Simulation summary

monoclinic Mg₂Ge₃O₈ in C2/m by DFT-HSE06 → E_form -2.1 eV atom⁻¹
orthorhombic ZrTi₂O in Cmmm by DFT-r2SCAN → mean imaginary relative permittivity ε″ due to interband transitions in the 800–2500 nm range 29.3, volume-normalized absorption cross-section of a small spherical particle in water, averaged over λ = 700–1350 nm 4.21 μm² per μm³, volume-normalized absorption cross-section of a small spherical particle in water, averaged over λ = 400–700 nm 14.1 μm² per μm³
BiTa7O19 in P-6c2 by DFT-r2SCAN → r2SCAN electronic dielectric constant 5.46
defect chalcopyrite zinc aluminum selenide by r²SCAN+rVV10 → E_form -1.0 eV atom⁻¹
orthorhombic manganese chromate (MnCrO₄) in Cmcm by HSE06 with independent particles, at long wavelengths → static birefringence Δn (HSE06, IPA) 0.128, long-wavelength refractive index (HSE06-IPA) 2.35
mullite-type Bi₂Ga₂Al₂O₉ by DFT-HSE06 → magnetic moment 0.0 μB per atom
monoclinic hexavanadium tridecaoxide (V₆O₁₃) in Cm by r²SCAN+U → E_form -2.4 eV atom⁻¹; vs experiment: V6O13 (C2/m): formation enthalpy -4455 kJ/mol
trigonal ordered Mg₀.₁₂₅Zn₀.₈₇₅O in P3m1 by Boltzmann equation in r²SCAN → κL,max/κL,min at 300 K (r2SCAN, BTE) 1.18, lattice contribution to the thermal conductivity along the least conducting axis at 300 K, calculated by solving the BTE with the r²SCAN functional 27.21 W/mK, mean relative phonon linewidth at 300 K (BTE, r2SCAN) 0.90 %, lattice thermal conductivity (κxx + κyy + κzz)/3 at 300 K (r2SCAN, BTE) 28.84 W/mK
orthorhombic Ba₇TiN₆ in Pbcn by AMSET (on r²SCAN's bands) → electron mobility (μe) in the PD 12.1 cm2/V·s, μh (photodiode) 2.2 cm2/V·s
hexagonal Ti₂GaN in P6₃/mmc by DFT-r2SCAN → modulus of elasticity in shear 121 GPa, E 294 GPa
triclinic Ca₄HfN₄ in P-1 by DFT-r2SCAN → largest eigenvalue of κ_lat (r2SCAN, phonon BTE, T = 300 K) 7.71 W/mK
tetragonal YCuOSe in P4/nmm by DFT-r2SCAN → magnetic moment 0.0 μB per atom
trigonal Sr₅Nb₄O₁₅ in P-3c1 by Boltzmann equation in r²SCAN → fractional contribution of intermode tunnelling to κph at T = 300 K from the phonon Boltzmann equation in r2SCAN 40.12 %, mean relative phonon linewidth at 300 K (BTE, r2SCAN) 3.69 %
La2ON in R-3m by DFT-PBEsol → volume 17 Å3/atom
(11-1) triclinic Cu₂ZnSnTe₂Se₂ surface in P1 by r²SCAN+rVV10 (remark: may be polar) → surface energy σ 0.6 J/m2
(101) monoclinic MoMn₃B₄ surface in Pm by DFT-r2SCAN → surface energy σ 2.7 J/m2
monoclinic LiBaCu₄V₃O₁₃ in P2₁/m by r²SCAN+U → B0 95 GPa
Mg4Nb2O9 in P-3c1, (10-14) surface by DFT-r2SCAN → surface energy σ 1.3 J/m2
tetragonal Zr₂Zn₂Al in I4/mmm by DFT-r2SCAN → magnetic moment 0.0 μB per atom
tetragonal Cu₂CdCl₄ in I-42m, temperature: 900, bands: hse06, carriers: electrons, doping: 19 by r²SCAN's bands fitted to HSE06's (with spin-orbit coupling) → input bandgap (HSE06+SOC) 2.49 eV
rhombohedral ZnInPS in R3m by DFT-r2SCAN → largest eigenvalue of κ_lat (r2SCAN, phonon BTE, T = 300 K) 15.18 W/mK
(110) orthorhombic Ca₂InPN₄ surface in Pmn2₁ by DFT-r2SCAN → VBM depth below vacuum 2.8 eV
triclinic BaSbSe₂F in P-1 by strained cells' levels (r²SCAN, without spin-orbit coupling) → DP constant for holes 0.4 eV
(0001) hexagonal Zn₂Ge₃O₈ surface in P6₃mc by r²SCAN+U (remark: may be polar) → surface energy σ 0.8 J/m2